ordered Sn0.5Ge0.5SSe (#6) by DFT-LDA (remark: doubtful: the gap is so narrow that the bands may be crossed or inverted) -> theoretical band gap 0.14 eV
Ge1 La1 O8 Si1 Ta1(100) slab (#119), 3.5 Å thick by HSE06@PBE -> theoretical band gap 3.93 eV
Co1 Cu1 Pt2 (#47) by revPBE -> total magnetic moment per atom 0.65 μB per atom
SnGe2Si5 (R3m), neutral Si interstitial, 32-atom cell by DFT-LDA -> theoretical energy of the lowest unoccupied state relative to the highest occupied state 0.000 eV